Cu4TiS4 in I-42m, #121 | HSEsol | theoretical band gap 2.38 eV
Pd2MnGa in I4/mmm | r2SCAN meta-GGA | theoretical band gap 0.00 eV
lead fluoroberyllate (PbBeF4) in P21/m, #11 | HSE06 hybrid DFT | theoretical band gap 6.59 eV
Hf2PTe2 in R-3m, #166 | HSE06+D3 | theoretical band gap 0.00 eV
rubidium lead fluoride (RbPbF3) in Pnma, #62 | HSE06 hybrid DFT | theoretical band gap 5.57 eV
ThNI in Pmmn | HSE06 hybrid DFT | theoretical band gap 3.77 eV
RbBaPS4 in Pnma, #62 | r2SCAN+rVV10 | theoretical band gap 2.52 eV
HfGeS3 in P21/m, #11 | HSE06 hybrid DFT | theoretical band gap 1.30 eV
ErFe2B2 in I4/mmm, no spin | DFT (PBE) (remark: 4f levels left out) | theoretical band gap 0.00 eV
LiYS2 in R-3m, #166 | r2SCANh | theoretical band gap 2.96 eV
CaFeNi2B2 in P6/mmm, #191 | r2SCAN meta-GGA | theoretical band gap 0.00 eV
Sb2OCl8 in P-1, #2 | r2SCAN+D3 | theoretical band gap 2.05 eV